DFT results

| crystal | functional | base-10 logarithm of the forward reaction rate constant in s⁻¹ at 200 °C | base-10 logarithm of the forward reaction rate constant in s⁻¹ at 300 °C | base-10 logarithm of the forward reaction rate constant in s⁻¹ at 400 °C | lg(k_rev/s⁻¹) at 300 °C, site-normalised, unit coverages |
|---|---|---|---|---|---|
| step Al(N(CH₃)₂)* → Al* + N(CH₃)₂* on the (110) face of RhAl, Al/Rh-terminated | harmonic transition-state theory on RPBE//rev-vdW-DF2 | -6.8 | -3.7 | -1.4 | 10.3 |